DFT results

At the DFT-r2SCAN level, YNiCuGa2 in I-4m2 shows a C11 of 159 GPa, a C12 of 71.5 GPa, a C13 of 93.4 GPa, a C33 of 149 GPa, a C44 of 33.3 GPa and a C66 of 38.0 GPa.

At the DFT-r2SCAN level, tetragonal Ag3CrO4Cl in P4/nmm, tetragonal shows a C11 of 88.1 GPa, a C12 of 57.3 GPa, a C13 of 57.7 GPa, a C33 of 81.1 GPa, a C44 of 6.7 GPa and a C66 of 6.4 GPa.